DFT results

| Crystal | Symmetry | Case | Theory | Mean strain normal to the load axis [%] |
|---|---|---|---|---|
| barium thallium niobium oxide (Ba2TlNbO6) | R-3, No. 148 | +1.6% strain applied along the [0001] axis | HSE06 | -0.451 |